Computed values

r2SCAN meta-GGA gives LN-type zinc metatitanate (under uniaxial strain of -4.5% in the [0001] direction, other dimensions fixed) a mean distance to the nearest neighbour of 1.882 Å, a shortest distance from Ti to its first shell of neighbours of 1.858 Å and a longest distance from Ti to its first shell of neighbours of 1.858 Å.

r2SCAN meta-GGA predicts that Pb₃Zn₂SeTe₄ (space group R3m, rhombohedral) (constrained to the Hg₃Zn₂SeTe₄ lattice) has a mean distance to the nearest neighbour of 2.742 Å and a mean distance from the Pb site to its 4 nearest neighbours of 2.963 Å.

HSE06 hybrid DFT gives AgAlS₂ (silver thioaluminate) (space group P3m1, trigonal) (-2.4% (112̄0) biaxial strain, out-of-plane dimension fixed) a mean distance to the nearest neighbour of 2.362 Å, a shortest distance from Al to its first shell of neighbours of 2.334 Å and a longest distance from Al to its first shell of neighbours of 2.445 Å.

r2SCAN meta-GGA gives GaAl₃P₂As₂ (space group R3m, rhombohedral) (constrained to the GaAl₃P₂Sb₂ lattice) a mean distance to the nearest neighbour of 2.501 Å and a mean distance from the As site to its 4 nearest neighbours of 2.546 Å.

HSE06 hybrid DFT gives orthorhombic lanthanum gallium oxide (space group Pnma, orthorhombic) (strained +4.5% in shear between [001] and [010]) a mean distance to the nearest neighbour of 2.055 Å, a shortest distance from Ga to its first shell of neighbours of 1.967 Å and a longest distance from Ga to its first shell of neighbours of 2.008 Å.

DFT (PBEsol) predicts that InGeSb (space group Cm, monoclinic) (constrained to the InGeBi lattice) has a mean distance to the nearest neighbour of 2.992 Å and a mean distance from the Sb site to its 13 nearest neighbours of 3.341 Å.

r2SCAN meta-GGA gives TaSb2 (space group I4/mmm) (on the lattice of HfSb2) a mean distance to the nearest neighbour of 3.018 Å and a mean distance from the Ta site to its 10 nearest neighbours of 3.107 Å.

r2SCAN meta-GGA gives Rb₂S (dirubidium sulfide) (space group Fm3̄m, cubic) (constrained to the K₂S lattice) a mean distance to the nearest neighbour of 3.208 Å and a mean distance from the Rb site to its 4 nearest neighbours of 3.208 Å.